DFT results

## amorphous InGaZnO4 of low density (5.53 g/cm³), O atom (bonded to 1 In and 2 Ga at 1.80 to 2.17 Å), defect-free, quenched sample 3
HSE06 on r²SCAN geometries results
remark: such values missed their lab check; a learned potential made the glass
quadrupole coupling C_Q of ¹⁷O: 4.62 MHz

## a-SiO2 (4.1 OH/nm²), C atom (in a molecule with no bond to the surface; bonded to 3 H and C; one of 3 alike) of intact adsorbed tBuCOOH, adsorption density 0.69 nm⁻²
HSE06 ΔSCF on r²SCAN+rVV10 geometries results
remark: its lab check passed, but had no case like this; one small patch, and a learned potential made the glass; the surface is metastable, as it has a lower form
core-level C 1s binding energy (from the vacuum level of the adsorbate-free surface, calibrated to one measured line): 290.13 eV